crystal; symmetry; case; method; remark; result
C1 S1 Sc2; #115; -; HISS; doubtful; computed Eg 0.45 eV
Ru11 Si5; #221; -; HSE06; -; magnetic moment 0.35 Bohr magnetons per atom
Al1 Fe1 H6 Na1; #149; +0.75% biaxial strain in the (0001) plane; HSE06; -; "computed minimum direct band gap 3.500 eV; strain energy 0.502 meV per atom; half-trace of the in-plane stress tensor (compression negative) 1.321 GPa"
Al1 Cd3 O6 Sc1; #160; -; MACE-MPA-0 (machine-learned potential); -; "elastic modulus C44 17.35 GPa; νH 0.389; polycrystalline longitudinal sound velocity 5.457 km s⁻¹; transverse sound velocity vt of the polycrystalline aggregate 2.324 km s⁻¹; θD from the mean sound velocity 326.3 K"
Mn1 Na2 O6 Te1; #146; spins ferromagnetic; vdW-DF-cx; -; computed Eg 1.17 eV
ordered Ge0.1875Si0.8125; #160; -; PET-OMat-S (machine-learned potential); -; formation energy 0.01 eV per atom
CuCd2InSe4; Cm; -; vdW-DF-C09; -; formation energy -0.41 eV per atom
Co1 Fe8 Pd1 Pt6; #2; at 5 GPa; r2SCAN; -; "average DOS within approximately ±0.4 eV of the Fermi level 0.509 states/eV per atom; electron spin polarization in an energy window around EF -54.06 %; largest local spin magnetic moment μ_spin 3.310 μB"